Calculations on Hf4In2CO in P-3m1 with PBEsol (remark: without LO-TO splitting) yield a highest optical phonon frequency at Γ of 619 cm⁻¹.
With r2SCAN, we obtain for Fe₃Co₂ in Fmmm, no. 69 a net magnetization of 2.4 μB per atom.
With PBEsol, we obtain for CsRb₂AuC₄N₄ in Cc, no. 9 (remark: doubtful: the cell isn't fully relaxed) a formation energy per atom of -0.1 eV/atom.
With SevenNet-l3i5+D3(BJ) (machine-learned potential), we obtain for CdHgSeTe in R3m, no. 160 (+2% biaxial strain in the (0001) plane) (remark: without LO-TO splitting) a highest optical phonon frequency at Γ of 162 cm⁻¹.
Calculations on K₂BaSnI₆ in R3, no. 146 (-0.8% uniaxial strain along [11-20]) with r2SCAN yield an E(ε) − E(0) of 0.094 meV/atom and a uniaxial tensile stress (negative in compression) of -0.075 GPa.
Calculations on BaSrAl₂Ga₂O₈ in P3̄, no. 147 (+1% biaxial strain in the (0001) plane) with r2SCAN yield a calculated minimum direct band gap of 4.259 eV.
Calculations on wurtzite GaAs in P63mc with rMS-RPBEl yield a calculated Eg of 0.5 eV. When GaAs (F-43m) is measured, the band gap is 1.43 eV (bulk).
With HSE06, we obtain for WTaGe₂Si₂ in Cm, no. 8 a N(E) within ~0.2 eV of EF of 0.204 states/eV per atom.
Calculations on ScTiIrGa in P4mm with MACE-MPA-0 (machine-learned potential) yield a lowest q = 0 optical phonon frequency ν_opt (minus sign if imaginary) of 80.23 cm⁻¹.
With PBEsol, we obtain for MgCd₄Te₅ in I4̄m2, no. 119 (-2% biaxial strain in the (001) plane) (remark: without LO-TO splitting) a highest optical phonon frequency at Γ of 277 cm⁻¹.
With N12, we obtain for BeCd3Se4 in I-42m a C13 of 45.95 GPa, a C33 of 73.40 GPa, a C44 of 31.20 GPa, a Poisson's ratio νH in the Hill approximation of 0.318, a longitudinal sound velocity vl (polycrystalline) of 3.947 km/s and an isotropic aggregate VS of 2.038 km/s.
With rVV10, we obtain for TiSn₂Se₆ in R3̄, no. 148 a formation energy per atom of -0.5 eV/atom.
Calculations on KNa2As in Fm-3m with SevenNet-l3i5+D3(BJ) (machine-learned potential) (remark: without LO-TO splitting) yield a highest optical phonon frequency at Γ of 166 cm⁻¹.
Calculations on AlB2N3 in Cmc21 (at 12 GPa) with r2SCAN yield a lowest q = 0 optical phonon frequency ν_opt (minus sign if imaginary) of 215.8 cm⁻¹, a mean phonon thermal conductivity κph at a temperature of 300 K of 142.3 W m-1 K-1 and a κl,avg (300 K, no isotope scattering) of 149.4 W m-1 K-1.
Calculations on Ba₃GeSn₂O₉ in P3̄m1, no. 164 with r2SCAN (remark: without LO-TO splitting) yield a highest optical phonon frequency at Γ of 751 cm⁻¹.
Calculations on ZrHf3Al2C2 in P3m1 with LDA yield a calculated Eg of 0.0 eV.